crystal & case & method & electron affinity χ [eV] \\
\hline
Ge$_{4}$H & 2D slab, fluorine replacing the outermost hydrogen & DFT-PBE & 6.94 \\